{"compound": "Ti2MnGeO6", "space_group": "No. 146", "method": "r2SCAN+U and HSE06", "peak electromechanical coupling k² of the shear thickness mode [%]": 12.4, "highest e31,f under substrate clamping [C/m2]": 2.34, "largest energy harvesting figure of merit e31,f²/ε [GPa]": 15.0}
{"compound": "Ba5P2O2", "space_group": "Ima2", "system": "holes", "method": "r2SCAN + spin-orbit coupling", "peak thermoelectric power factor per relaxation time at 300 K [×10¹⁰ W/(m K² s)]": 10, "peak thermoelectric power factor per relaxation time at 600 K [×10¹⁰ W/(m K² s)]": 14, "peak thermoelectric power factor per relaxation time at 900 K [×10¹⁰ W/(m K² s)]": 18}
{"compound": "HfZrO4", "space_group": "Cmmm", "system": "at 300 K", "method": "DFT-r2SCAN", "percentage ratio of third-order to harmonic forces under classical thermal sampling": 14, "percentage contribution of four-phonon processes to the scattering of heat-carrying phonons": 6, "percentage of κ_lat carried by phonon coherences": 1}
{"compound": "CoTa4P", "space_group": "No. 124", "method": "PBEsol + spin-orbit coupling", "phonon cutoff energy [meV]": 47}